When the third transition state in the aqueous cleavage of the Si-O bond of Si(OSiH3)(OH)2-OSiH3 (a cluster model of SiO2) by HF2⁻ (2 further explicit waters, etchant at 1 mol/L, associative path; at this point: Si-O breaks) is calculated with ωB97M-V/SMD//B3LYP-D4, the Si-O Wiberg bond order (bond to the leaving group) is 0.24, the intrinsic atomic orbital charge on the central Si is 1.93 e and the intrinsic atomic orbital charge on the leaving O is -0.88 e. When the first intermediate in the aqueous cleavage of the Si-O bond of SiF3-OGa(OH)2(H2O) (a cluster model of a silicate of Ga) by H3PO4 (3 further explicit waters, etchant at 1 mol/L, associative path; at this point: adduct) is calculated with ωB97M-V/SMD//B3LYP-D4, the Si-O Wiberg bond order (bond to the leaving group) is 0.75, the intrinsic atomic orbital charge on the central Si is 2.00 e and the intrinsic atomic orbital charge on the leaving O is -1.01 e.